a C vacancy near the interface of SiO2 on 4H-SiC(1-100) (1.2 Å into the 4H-SiC from interface 2, at a site bonded to 4 Si) was studied in DFT-HSE06 (remark: one site in one model; this method missed its lab check), where its effective correlation energy U (charge 0) equals 1.66 eV.